InGaZnO4 (amorphous), O atom (bonded to 1 In and 3 Ga; 3.21 Å from the defect) at an O vacancy holding one H (charge +1; as H on metal; the missing O was bonded to 2 Ga and 1 Zn; nearest metals Ga at 1.8 Å, Zn at 2.0 Å, Ga at 2.8 Å, Zn at 3.2 Å and In at 3.3 Å) by r2SCAN (remark: not checked against measurements; a learned potential made the glass; without the cell's charged background, about 0.2 eV higher per unit of positive charge; with the core hole its sign may differ) -> initial-state O 1s binding-energy shift (relative to its element's mean in the defect-free film) 0.05 eV, initial-state O 1s binding-energy shift (relative to the same atom without the defect) -0.29 eV